r²SCAN gives an O atom (bonded to 2 In and 2 Zn; 3.10 Å from the defect) at interstitial H (charge -1; as H on metal; nearest metals Zn at 1.6 Å, Zn at 1.7 Å, Zn at 3.0 Å, Ga at 3.1 Å and Zn at 3.2 Å) in non-crystalline InGaZnO$_4$ (remark: such values missed their lab check; a learned potential made the glass; usually not the lowest form at this charge) a ¹⁷O quadrupolar coupling constant C_Q of -3.07 MHz and a η$_Q$ of 0.04.